Simulation summary

According to r²SCAN+rVV10, rhombohedral rubidium lanthanum selenide RbLaSe$_{2}$ (R$\bar{3}$m, rhombohedral) has a bulk over shear modulus of 1.71, a longitudinal sound speed of 3.71 km/s, a transverse sound speed of 2.12 km/s, a mean sound speed of 2.36 km/s, a Debye temperature of 218 K and a minimum lattice thermal conductivity of 0.42 W/(m K).
At the r²SCAN level, tetragonal Rh-Pt compound RhPt (I4$_{1}$/amd, tetragonal) shows a mean interband ε2 from 800 to 2500 nm of 68.
According to r²SCAN, rhombohedral Au-Zn-Sn compound AuZn$_{2}$Sn$_{4}$ (R$\bar{3}$m, rhombohedral) has a unscreened plasma energy of free electrons of 5.45 eV, a least unscreened plasma energy over polarisations of 4.93 eV, a lowest plasmon of 13.04 eV, a plasmonic quality −ε1/ε2 at 633 nm of 1.1, a sunlight absorbed by an opaque piece of 21 % and a daylight through a 10 nm film of 17 %.
According to r²SCAN+rVV10, orthorhombic potassium gallium arsenide K$_{3}$Ga$_{2}$As$_{2}$ (Immm, orthorhombic) has a daylight through a 10 nm film of 56 %, a width of hyperbolic range of 0.47 eV and a mean interband ε2 from 800 to 2500 nm of 1.3.